Calculated properties

formula	symmetry	theory	density [g/cm³]	energy above competing phases [meV/atom]	cohesive energy [eV/atom]	states at Fermi level [per eV per atom]
Sr2Rh3Ge5	Ibam, #72	r2SCAN meta-GGA	7.44	47	4.60	0.43